Calculations on O2Pd (Pnnm) with r2SCAN yield an E_f of -0.45 eV atom⁻¹. Calculations on CdO2Sr (P3m1) with r2SCAN yield an E_f of -2.04 eV atom⁻¹.